Computed values

Ba3CaGe2O9 in P-3m1; BEEF-vdW; calculated band gap 0.0 eV
Mn6Fe3Co2Ni in Cm, under biaxial strain of +1.5% in the (001) plane, other dimensions fixed; HSE06; calculated band gap 0.0 eV